First-principles data

A Zn atom (bonded to 4 O; 3.91 Å from the defect) at interstitial H (charge -1; as a hydroxyl; nearest metals Ga at 2.4 Å, Zn at 2.5 Å, Zn at 2.5 Å, In at 2.5 Å and Zn at 2.6 Å) in amorphous In-Ga-Zn oxide (In:Ga:Zn = 2:1:3) was studied in HSE06 on r2SCAN geometries (remark: such values missed their lab check; a learned potential made the glass; it may ionize in a larger cell; metals trap two of the electrons, and in HSE06 such forms are almost never as stable as charge +1; includes a lasting rearrangement of the glass), where its ⁶⁷Zn quadrupolar coupling constant C_Q equals 17.3 MHz.
V_O in a-In-Ga-O (In:Ga = 1:1) (180-atom sample no. 2) was studied in hybrid DFT (HSE06) (remark: a learned potential made the glass; not checked against measurements; corrected for the glass's own relaxation), where its activation energy for long-range migration out of the deepest trap site, charge +2 equals 1.20 eV.
Mg-substituted polar orthorhombic Hf0.5Zr0.5O2 with Mg on 6.25% of cation sites and 3.12% of the O sites vacant to compensate it (stress-free, one quasi-random Hf15Zr15Mg2O62 cell, uniform polarization reversal with oxygen crossing the cation planes, through Pbcm) was studied in DFT-PBEsol (remark: the same calculation in r2SCAN+rVV10 missed its lab check; real films switch at far lower fields), where its ideal coercive field from the steepest point of the switching energy profile, forward equals 20.5 MV/cm and its backward-switching intrinsic E_c, from the steepest gradient of the energy–polarization path equals 14.9 MV/cm.
the gas-phase dissociative electron attachment e⁻ + BHMeCl → BHMe⁻ + Cl was studied in PBE0-D3(BJ)//ωB97X-D3(BJ) (remark: not checked against measurements), where its thermodynamic threshold (T = 0 K) equals 5.43 eV.
Within r2SCAN + Landauer transport, O at the Σ13(431)[-111] symmetric tilt GB in bcc Mo (interstitial, 0.99 solute atoms per nm²) (remark: this method missed its lab check on pure metals' clean boundaries; may not be converged) is found to have an added area-specific resistance vs. the undoped boundary of 0.012 fΩ m², an ASR (area-specific resistance) of 0.822 fΩ m², an average electron reflection coefficient of 49.4 % and a Landauer G/A of 0.6003 ×10¹⁵ S/m².
the gas-phase dissociative ionization e⁻ + SiH3(NMe2) → SiH2(NMe2) + H⁺ + 2 e⁻ was studied in B2GP-PLYP-D3(BJ)//ωB97X-D3(BJ) (remark: not checked against measurements), where its thermodynamic threshold (T = 0 K) equals 17.26 eV.
Within DFT (r2SCAN), Si dangling bond with two Si and one O back bonds near the Si(001)/HfSiO4 interface (0.6 Å into the Si from interface 2, the lower (001) face of Si against HfSiO4) (remark: one site in one model; a nearby site is lower; a lower state of another sort isn't counted; the same calculation in HSE06 failed its lab check) is found to have an effective correlation energy U_eff at charge state 0 of 0.80 eV.
Within DD-RSH-CAM, an O substitutional on P in zinc-blende GaP (remark: this method missed its lab check on levels) is found to have a ZPL energy for hole capture by the 0 charge state of 1.42 eV, a Franck–Condon relaxation energy on hole trapping by the 0 charge state of 0.38 eV, an average vibrational quantum for hole capture by a center of charge 0 of 20 meV, a lower bound on the Huang–Rhys factor S for hole capture in charge state 0 of 19.2, a ΔE_b (classical, nonradiative hole capture, q = 0) of 0.72 eV and an E_em (radiative h⁺ capture, initial charge 0) of 1.04 eV.
the EI fragmentation TaCl2(NH2) + e⁻ → [NH2]⁺ + TaCl2 + 2e⁻ (gas phase) was studied in ωB97M-V//ωB97X-D3(BJ) (remark: not checked against measurements; a ground state's spin is unsure; spin-contaminated), where its thermodynamic threshold (T = 0 K) equals 15.67 eV.
Mg on Si's site next to a vacancy of O in alpha-quartz SiO2 (space group P3221) (in its lowest form at each charge) was studied in DFT (r2SCAN) (remark: its two charges lie on unlike sites or axes; not checked against measurements), where its charge-state transition level (0/-) referenced to the VBM equals 4.00 eV, its pressure derivative of the (0/-1) level position above the valence-band maximum equals 51 meV/GPa and its pressure dependence of the (0/-1) level depth below E_C, d(E_C − E_T)/dP equals 42 meV/GPa.
individual Sr atom on free-standing graphene with a pore-6 defect (six atoms of one ring removed) and 6 O substitutionals on the rim sites was studied in r2SCAN+rVV10 (remark: this method missed its lab check), where its E_ads at the most favorable site, referenced to the isolated atom, positive for binding equals 2.55 eV, its energy relative to bulk Sr at its deepest site equals -0.57 eV and its energy at the global minimum site vs. adatom on the pristine sheet equals -1.29 eV.
Within transition-state theory on optB88-vdW//r2SCAN+rVV10, the reaction RuCp2 → C10H9Ru* + H* (by C-H scission, with the H going to the surface's N; RuCp2 = bis(cyclopentadienyl)ruthenium) at a full inhibitor layer of acetic acid (bound by AcOH → C2H3O2* + ½ H2; 5.6 per nm²) on clean (100) surface of TiN (1.78 nm² cell, gas at 10 Pa) (remark: not checked against measurements; a higher saddle may lie on the way; with estimated vibrations) is found to have an Arrhenius activation energy for reaction from the adsorbed state (250 °C) of 3.41 eV, a base-10 logarithm of the unimolecular rate constant from the adsorbed state in s⁻¹ at 250 °C of -20.1 and a log10 of the gross forward rate per site in s⁻¹ at 250 °C, not corrected for the reverse reaction of -27.3.
H–P bond cleavage in adsorbed PH, leaving H* and P*, on IrAl(110) with mixed Al/Ir termination was studied in optB88-vdW//rev-vdW-DF2 (remark: the same calculation in rev-vdW-DF2 missed its lab check; the saddle is mainly another motion than the bond's breaking), where its activation energy (E_a) relative to the adsorbed reactant state equals 0.49 eV.
Within B2GP-PLYP-D3(BJ)//ωB97X-D3(BJ), the gas-phase dissociative ionization e⁻ + In(allyl)Me2 → In(allyl)Me + CH3⁺ + 2 e⁻ (remark: not checked against measurements) is found to have a thermodynamic threshold (T = 0 K) of 12.35 eV.
Within HSE06 (partly with r2SCAN force constants) + T-matrix and Boltzmann transport, a Sn substitutional on Al in sapphire (Al2O3) (charge -1, no free-carrier scattering, 1e20 defects/cm³, 300 K, relaxation-time approximation) (remark: the same calculation in r2SCAN missed its lab check on dopants that give free carriers; the defect's scattering is probably a little low; may not be converged in the phonon mesh) is found to have a cut-off frequency below which phonon modes account for 50% of the lattice heat conduction of 4.9 THz and a phonon mean free path Λ corresponding to a normalized cumulative thermal conductivity of 50% of 34 nm.
AlCl3 on the clean SrO-terminated tetragonal SrTiO3(001) surface (coverage 0.83 per nm², intact) was studied in HSE06-D3//r2SCAN+rVV10 (remark: not checked against measurements; the real surface's reconstruction is left out; counts from the monomer, though the vapour can be largely dimers), where its energy of adsorption, negative when adsorption is favorable equals -4.82 eV.